First-principles data

r2SCAN+rVV10 gives the strontium indium phosphide Sr3In2P4 [Pnnm] an elastic stiffness C11 of 53.3 GPa, an elastic stiffness C12 of 32.0 GPa, an elastic stiffness C13 of 32.2 GPa, an elastic stiffness C22 of 104 GPa, an elastic stiffness C23 of 37.4 GPa and an elastic stiffness C33 of 113 GPa.

r2SCAN+U gives Sr2Pb2CuFeO6 [Pmc21] an elastic stiffness C11 of 174 GPa, an elastic stiffness C12 of 42.1 GPa, an elastic stiffness C13 of 44.7 GPa, an elastic stiffness C22 of 135 GPa, an elastic stiffness C23 of 40.3 GPa and an elastic stiffness C33 of 133 GPa.

r²SCAN gives Pd2Au3In2 intermetallic [C2/m] an elastic stiffness C44 of 47.2 GPa, an elastic stiffness C55 of 26.9 GPa, an elastic stiffness C66 of 44.5 GPa, an elastic stiffness C15 of -10.1 GPa, an elastic stiffness C25 of 0.8 GPa and an elastic stiffness C35 of 3.6 GPa.

r²SCAN gives ZrTi2Nb intermetallic [P4/mmm] an elastic stiffness C11 of 158 GPa, an elastic stiffness C12 of 78.2 GPa, an elastic stiffness C13 of 88.5 GPa, an elastic stiffness C33 of 141 GPa, an elastic stiffness C44 of 27.2 GPa and an elastic stiffness C66 of 36.1 GPa.

r²SCAN gives ScPtGa4 intermetallic [Cmcm] an elastic stiffness C44 of 40.3 GPa, an elastic stiffness C55 of 52.0 GPa and an elastic stiffness C66 of 30.7 GPa.

r²SCAN predicts that the calcium cobalt ruthenium boride Ca2CoRu3B4 [P-4m2] has an elastic stiffness C11 of 233 GPa, an elastic stiffness C12 of 85.7 GPa, an elastic stiffness C13 of 39.4 GPa, an elastic stiffness C33 of 131 GPa, an elastic stiffness C44 of 20.7 GPa and an elastic stiffness C66 of 118 GPa.

r²SCAN predicts that the scandium cobalt silicide Sc6Co2Si [Immm] has an elastic stiffness C44 of 47.6 GPa, an elastic stiffness C55 of 33.1 GPa and an elastic stiffness C66 of 46.9 GPa.

r²SCAN predicts that Ca2Hg intermetallic [Pnma] has an elastic stiffness C44 of 18.0 GPa, an elastic stiffness C55 of 12.0 GPa and an elastic stiffness C66 of 24.6 GPa.

r²SCAN gives Ti3Co2Zn3 intermetallic [P-62m] an elastic stiffness C11 of 223 GPa, an elastic stiffness C12 of 103 GPa, an elastic stiffness C13 of 91.1 GPa, an elastic stiffness C33 of 200 GPa and an elastic stiffness C44 of 51.6 GPa.

r²SCAN predicts that Ti4TaCo5 [P4/mmm] has an elastic stiffness C11 of 282 GPa, an elastic stiffness C12 of 108 GPa, an elastic stiffness C13 of 118 GPa, an elastic stiffness C33 of 278 GPa, an elastic stiffness C44 of 91.7 GPa and an elastic stiffness C66 of 88.2 GPa.

r2SCAN+rVV10 gives C7H7NO3 [P-1] an elastic stiffness C44 of 7.3 GPa, an elastic stiffness C55 of 23.0 GPa, an elastic stiffness C66 of 7.9 GPa, an elastic stiffness C14 of -2.4 GPa, an elastic stiffness C15 of 8.5 GPa and an elastic stiffness C16 of -3.7 GPa.

r²SCAN gives Zr4Fe3Al16 intermetallic [P4/mmm] an elastic stiffness C11 of 206 GPa, an elastic stiffness C12 of 70.9 GPa, an elastic stiffness C13 of 49.5 GPa, an elastic stiffness C33 of 226 GPa, an elastic stiffness C44 of 65.2 GPa and an elastic stiffness C66 of 94.3 GPa.

r²SCAN gives the lanthanum indium germanide La2In3Ge2 [C2/m] an elastic stiffness C44 of 54.1 GPa, an elastic stiffness C55 of 37.5 GPa, an elastic stiffness C66 of 35.0 GPa, an elastic stiffness C15 of 5.4 GPa, an elastic stiffness C25 of -4.0 GPa and an elastic stiffness C35 of 3.0 GPa.

r²SCAN predicts that Ti3Nb3Si2 [R32] has an elastic stiffness C11 of 241 GPa, an elastic stiffness C12 of 113 GPa, an elastic stiffness C13 of 127 GPa, an elastic stiffness C33 of 226 GPa, an elastic stiffness C44 of 77.2 GPa and an elastic stiffness C14 of 9.8 GPa.

r2SCAN+rVV10 gives C9H10N4O4 [P-1] an elastic stiffness C11 of 24.0 GPa, an elastic stiffness C12 of 9.8 GPa, an elastic stiffness C13 of 14.3 GPa, an elastic stiffness C22 of 17.1 GPa, an elastic stiffness C23 of 9.6 GPa and an elastic stiffness C33 of 31.7 GPa.

r2SCAN+U predicts that the copper cobalt oxide Cu2Co3O8 [P-1] has an elastic stiffness C44 of 102 GPa, an elastic stiffness C55 of 125 GPa, an elastic stiffness C66 of 112 GPa, an elastic stiffness C14 of -4.6 GPa, an elastic stiffness C15 of 0.7 GPa and an elastic stiffness C16 of 8.8 GPa.

r2SCAN+rVV10 gives the strontium calcium phosphide Sr2CaP4 [Fdd2] an elastic stiffness C44 of 33.0 GPa, an elastic stiffness C55 of 27.0 GPa and an elastic stiffness C66 of 32.8 GPa.

r²SCAN predicts that Ca2Pd2Pt intermetallic [Immm] has an elastic stiffness C44 of 21.3 GPa, an elastic stiffness C55 of 12.4 GPa and an elastic stiffness C66 of 47.5 GPa.

r²SCAN predicts that the yttrium gallium silicide Y4Ga5Si2 [P2/m] has an elastic stiffness C11 of 117 GPa, an elastic stiffness C12 of 64.8 GPa, an elastic stiffness C13 of 46.6 GPa, an elastic stiffness C22 of 129 GPa, an elastic stiffness C23 of 54.6 GPa and an elastic stiffness C33 of 146 GPa.

r²SCAN gives the magnesium zinc sulfide MgZnS2 [Pna2_1] an elastic stiffness C11 of 105 GPa, an elastic stiffness C12 of 55.0 GPa, an elastic stiffness C13 of 44.0 GPa, an elastic stiffness C22 of 104 GPa, an elastic stiffness C23 of 45.9 GPa and an elastic stiffness C33 of 115 GPa.

r²SCAN gives Zn(NO3)2 [R-3] an elastic stiffness C15 of 0.2 GPa.

r²SCAN predicts that the rhodium ruthenium sulfide RhRuS4 [P2_1/c] has an elastic stiffness C44 of 74.5 GPa, an elastic stiffness C55 of 70.6 GPa, an elastic stiffness C66 of 67.4 GPa, an elastic stiffness C15 of 9.5 GPa, an elastic stiffness C25 of 2.7 GPa and an elastic stiffness C35 of -22.9 GPa.

r2SCAN+rVV10 gives Ba3PTe [P2_1/m] an elastic stiffness C46 of 0.0 GPa.

r2SCAN+U gives Ba2Cu2VF12 [P-1] an elastic stiffness C45 of -0.3 GPa, an elastic stiffness C46 of -3.8 GPa and an elastic stiffness C56 of 2.9 GPa.